Ti3MoIr2 in P4/mmm was studied in DFT-r2SCAN, where its interband imaginary permittivity ε″ at 0.5 eV equals 59, its interband imaginary permittivity ε″ at 0.75 eV equals 48, its interband imaginary permittivity ε″ at 1 eV equals 45, its interband imaginary permittivity ε″ at 1.25 eV equals 45, its interband imaginary permittivity ε″ at 1.5 eV equals 45 and its interband imaginary permittivity ε″ at 2 eV equals 30.